DFT results

At the vdW-DF3-opt2 level, a neutral W-on-Ta antisite in TaNb2WSe8 [Pmm2] (48-atom cell, from the pure elements) (remark: doubtful: it includes the strain energy of another functional's geometry) shows an E_form of 0.70 eV. According to MACE-MPA-0+D3(BJ) (machine-learned potential), a neutral Se monovacancy (V_{Se}) (site 4 of 6) in ordered Mg0.5Zn0.5Se [P3m1, #156] (vs. pure elements, 36 atoms/cell) has an E_form of 4.22 eV. According to HSE06, a neutral Ag monovacancy (V_{Ag}) (site 5 of 7) in BiAg14Au [Amm2, #38] (vs. pure elements, 32 atoms/cell) (remark: doubtful: it includes the strain energy of another functional's geometry) has an E_form of 0.85 eV. According to r2SCAN, a neutral Ti monovacancy (V_{Ti}) (3-fold site) in InTi3N2 [P6_3/mmc, #194] (vs. pure elements, 48 atoms/cell) has an E_form of 2.47 eV. At the PET-OMat-S (machine-learned potential) level, neutral Ni on the Co site (Ni_{Co}) (site 3 of 5) in NiPtCo5Fe5 [Imm2, #44] (vs. pure elements, 24 atoms/cell) shows an E_form of 0.28 eV. At the PET-OMat-S (machine-learned potential) level, neutral Ga on the Fe site (Ga_{Fe}) (14-fold site) in GaFe8 [I4/mmm, #139] (27-site supercell, μ_Ga at the Ga-rich limit) shows an E_form of -0.19 eV. At the PET-OMat-S+D3(BJ) (machine-learned potential) level, a neutral interstitial Li atom (Li_{i}) in BSF [Amm2, #38] (vs. pure elements, 24 atoms/cell) shows an E_form of -0.99 eV. At the AM05 level, a neutral O monovacancy (V_{O}) (next to 1 Hf, 1 Ti and 1 Zr) in ordered Hf0.25Zr0.5Ti0.25O2 [C2/m, #12] (vs. pure elements, 36 atoms/cell) (remark: doubtful: it includes the strain energy of another functional's geometry) shows an E_form of 6.56 eV. According to PET-OMat-S (machine-learned potential), a neutral Ba monovacancy (V_{Ba}) (next to 1 Ge and 3 Si) in ordered Ba2Si0.5Ge0.5 [R-3m, #166] (vs. pure elements, 24 atoms/cell) has an E_form of 1.49 eV. According to HSE06, a neutral O interstitial in Ga2Al3P5 [I-4m2] (50-atom cell, from the pure elements) has an E_form of -1.83 eV. At the r2SCAN level, neutral Fe on the Ni site (Fe_{Ni}) (site 5 of 5) in Ni8PdFeMn2 [Amm2, #38] (vs. pure elements, 24 atoms/cell) shows an E_form of 0.34 eV. At the r2SCAN level, neutral Al on the Ag site (Al_{Ag}) in Al2AgTi [I-4m2, #119] (vs. pure elements, 36 atoms/cell) shows an E_form of -1.15 eV. According to SevenNet-l3i5 (machine-learned potential), a neutral Sc monovacancy (V_{Sc}) (next to 3 C) in Ga2Sc4CN [P-3m1, #164] (vs. pure elements, 32 atoms/cell) has an E_form of 4.36 eV. According to PBEsol, a neutral Sr monovacancy (V_{Sr}) (next to 4 Cu and 10 Sn) in Sn7Cu2Sr3 [P2/m, #10] (vs. pure elements, 24 atoms/cell) has an E_form of 2.89 eV. At the r2SCAN level, a neutral Pd vacancy (site 3 of 3) in Pd3NiGe4 [Pm] (32-atom cell, from the pure elements) shows an E_form of 1.85 eV. At the PBEsol level, neutral As on the Sb site (As_{Sb}) (site 2 of 2) in Ga7PAs4Sb2 [C2, #5] (vs. pure elements, 28 atoms/cell) shows an E_form of -0.52 eV.